Computed values

crystal & system & method & remark & result \\
\hline
Ge-on-Ga or Ge-on-In substitutional defect at the interface of In₀.₅Ga₀.₅P on (001) GaAs & 1.56 x 10^14 cm^-2 & HSE & - & dopant energy at the interface relative to that in bulk GaAs -0.04 eV; dopant energy at the interface relative to that in bulk In₀.₅Ga₀.₅P -0.10 eV; partitioning energy (bulk In₀.₅Ga₀.₅P minus bulk GaAs) 0.06 eV \\
crystalline NbTaC₂ on an amorphous ZrO₂ substrate, with 2 O/nm² at the interface & - & r2SCAN with HSE06 band edges & a learned potential made the glass; doubtful & EF − Ev at the interface 3.218 eV \\
ThIr₅(0001) (P6/mmm) on a Sr₂Ge(100) (Pnma) substrate & - & r2SCAN+rVV10 & - & closest atomic contact across the interface 2.57 angstrom; potential step due to the interface dipole 3.33 eV \\
Pm-3m Sr3BiN(110) on Pnma Sb2S3(101) & - & r2SCAN+rVV10 & - & W_sep 0.68 J/m2; closest atomic contact across the interface 2.96 angstrom; potential step due to the interface dipole -2.39 eV \\
ZrRh₃(100) (Pm3̄m) on an InN(101̄0) (P6₃mc) substrate & - & r2SCAN+rVV10 & - & closest atomic contact across the interface 2.09 angstrom; potential step due to the interface dipole 0.12 eV \\
Bi(0001) on Ti-ended Ti2GaC(0001) (211 MAX structure) & - & r2SCAN+rVV10 & - & W_sep 1.87 J/m2; work of adhesion (capped at twice the metal surface energy) 0.62 J/m2; contact angle 0 deg; equilibrium interface separation deq 2.43 angstrom \\
P-3m1 ZrTe2(0001) on R-3m RbTmO2(0001) & - & r2SCAN+rVV10 & this method failed a lab check: work of separation & W_sep 0.44 J/m2 \\
Ag(Rh) alloy at 900 K & - & r²SCAN & - & Gibbs energy of GB segregation -0.038 eV; GB segregation energy at the energetically preferred site -0.015 eV; solute-induced volume change ΔV per solute atom -4.605 Å3 \\